Computed values

compound	case	functional	remark	result
a 3-layer stack of α-In2Se3 (fourfold side down) in AbBcA CbBaC AbBcA stacking	sites lettered from the bottom, anions in capitals	LDA	not checked against measurements; rough, as the gap is nearly or fully closed	potential step ΔV (upper minus lower vacuum) -2500.6 mV; out-of-plane dipole moment per unit area P_2D (positive upward) -22.141 pC/m
amorphous In-Ga-Zn oxide (In:Ga:Zn = 3:1:2)	O atom (bonded to 1 In, 1 Ga and 2 Zn; 3.24 Å from the defect) at interstitial H (charge -1; as H on metal; nearest metals In at 1.8 Å, Zn at 1.8 Å, In at 2.8 Å, Zn at 2.8 Å and Zn at 3.0 Å)	r²SCAN	not checked against measurements; a learned potential made the glass; usually not the lowest form at this charge; includes a lasting rearrangement of the glass; without the cell's charged background, about 0.2 eV higher per unit of positive charge; with the core hole its sign may differ	O 1s binding energy shift without final-state effects, relative to the O average in the defect-free film 0.62 eV; O 1s binding energy shift in the initial-state approximation, relative to the same atom without the defect 0.30 eV
diamond-cubic germanium	point defect Znᵢ, N_defect = 1E+20 cm-3, zero defect charge	HSE06 (partly with r²SCAN force constants) + T-matrix and Boltzmann transport	the same calculation in r2SCAN missed its lab check; from a small supercell, whose images affect the defect strongly	lattice thermal conductivity at 300 K with defect scattering from force-constant changes only (defect mass neglected) 45.9 W m⁻¹ K⁻¹
CH₃CCH₃ on the silicon-terminated (021) surface of C49-phase TiSi₂ (lattice parameters a < c < b)	-	r²SCAN+rVV10//rev-vdW-DF2	the same calculation in rev-vdW-DF2 missed its lab check	formation energy ΔEf with respect to gaseous CH₄ and H₂ 2.36 eV
corundum (aluminium oxide)	point defect Hᵢ, overall spin moment 1 μB when the defect charge is 0, 0 μB when it is -1	DD-r²SCAN	one charge is never the lowest (negative U); such barriers missed their lab check, and real ones can be far lower	classical electron capture barrier at charge 0 from the configuration coordinate diagram 0.28 eV; Marcus barrier height for electron trapping at the defect with charge 0 0.19 eV; hole capture barrier Eb (classical, CCD, initial charge state q = -1) 1.44 eV; hole capture barrier from Marcus theory (initial charge state -1) 1.08 eV
vacuum-separated Hf₀.₅Zr₀.₅O₂ (001) slab containing 6 cation planes and constructed from the non-centrosymmetric orthorhombic structure (space group Pca2_1)	polar c axis, alternating Hf and Zr planes, 1×2 supercell, 3 F⁻ adsorbed on the positive surface and 3 O replaced by F on the negative surface per 53 Å² cell	r²SCAN+rVV10	not checked against measurements; it may have no barrier to the lower form; only metastable	mean cation–F bond length for 2-coordinate F on the positively polarized surface 2.17 Å; avg. Bader charge of F (CN = 2, +P surface) -0.77 e; mean cation–O bond length for 2-coordinate O on the positively polarized surface 1.97 Å; avg. Bader charge of O (CN = 2, +P surface) -1.25 e; mean cation–O bond length for 3-coordinate O on the positively polarized surface 2.07 Å; avg. Bader charge of O (CN = 3, +P surface) -1.29 e
In-Ga-Zn oxide (amorphous, 1:1:2 metal atomic ratio)	O atom (of a hydroxyl; neighbours Zn at 2.06 Å (which has 5 O), Zn at 2.12 Å (5 O), In at 2.20 Å (5 O); H at 0.995 Å; 1.0 Å from the defect) at interstitial H (charge -1; as a hydroxyl; nearest metals In at 2.5 Å, In at 2.6 Å, Zn at 2.6 Å, Zn at 2.8 Å and In at 2.9 Å)	r²SCAN	such values missed their lab check; a learned potential made the glass; metals trap two of the electrons, and in HSE06 such forms are almost never as stable as charge +1	¹⁷O quadrupolar coupling constant C_Q -4.50 MHz; electric field gradient asymmetry parameter 0.74
Zr monovacancy in a freestanding 1T-phase ZrSe₂ monolayer	-	r²SCAN+rVV10	one charge is never the lowest in HSE06 (negative U); such values missed their lab check	charge-state transition level (0/-1) referenced to the VBM 0.85 eV; charge-state transition level (0/-1) under the CBM -0.01 eV; vacuum-aligned ε(0/-1) -5.14 eV; charge-state transition level (-1/-2) referenced to the VBM 0.55 eV; charge-state transition level (-1/-2) under the CBM 0.29 eV; vacuum-aligned ε(-1/-2) -5.44 eV
WF₆/chlorinated m-HfO₂(1̄11) with 2.3 terminal + 6.9 bridging Cl nm⁻²	undissociated, 0.76 molecules/nm²	ωB97M-V//r²SCAN+rVV10	not checked against measurements	energy of adsorption, negative when adsorption is favorable -0.33 eV
a-SiO₂ slab with 4.1 surface OH per nm²	methoxo(methyl)bis(methylcyclopentadienyl)hafnium adsorbed on a full inhibitor layer of trimethoxy(propyl)silane (bound by Si(nPr)(OMe)3 + H* → SiC5H13O2* + CH4O; 2.8 per nm²), 1.45 nm² periodic slab model	transition-state theory on r²SCAN+rVV10	not checked against measurements; one patch of a glass that a learned potential made; the slab has a lower form; with estimated vibrations	150 °C rate constant for desorption as the intact molecule, as log10(k/s⁻¹) 11.8
the reaction N(CH3)3* → CH3N(CH2)CH3* + H* on Mo(110)	-	RPBE//rev-vdW-DF2	-	activation energy from the adsorbed reactant 0.75 eV; apparent activation energy relative to the gas-phase reactant 0.62 eV
InGaZnO₄ (amorphous, quench rate = 3 K/ps)	O atom (bonded to 2 In, 1 Ga and 1 Zn at 1.96 to 2.26 Å), non-defective cell, melt-quench realization 5	LAK on r²SCAN geometries	such values missed their lab check; a learned potential made the glass; the sign means little, as η is near 1	¹⁷O quadrupolar coupling constant C_Q -1.94 MHz
TiN (100), bare	reaction AlMe3 → C3H8Al* + H* (by C-H scission, on the surface's metal atoms; AlMe3 = trimethylaluminium), 1.16 nm² periodic slab model	r²SCAN+rVV10	this method missed its lab check on barriers	activation barrier from the adsorbed state 1.90 eV; apparent activation energy relative to the separated reactants -0.26 eV
reaction CuCl(g) + SiH₂Cl₂(g) → Cu(SiHCl₂)(g) + HCl(g)	-	ωB97M-V//ωB97X-D3(BJ)	-	quantum tunnelling correction factor at 100 °C from the Eckart model for the highest transition state 1.9; quantum tunnelling correction factor at 200 °C from the Eckart model for the highest transition state 1.5; quantum tunnelling correction factor at 300 °C from the Eckart model for the highest transition state 1.3; quantum tunnelling correction factor at 400 °C from the Eckart model for the highest transition state 1.2
polar orthorhombic (Pca21) HfO2 with Ce on 18.8% of the cation sites	stress-free, one quasi-random Hf26Ce6O64 cell	LDA	not checked against measurements	calculated band gap (counting any defect levels) 2.01 eV
intermediate in the gas-phase exchange of ligands between Al(CH₃)₃ and AlI₃ to give Al(CH₃)₂I and Al(CH₃)I₂	singlet spin state, old bonds retained alongside the new	r²SCAN-D4//ωB97X-D3(BJ)	not checked against measurements	enthalpy change from the free reactants at 298 K -105.1 kJ/mol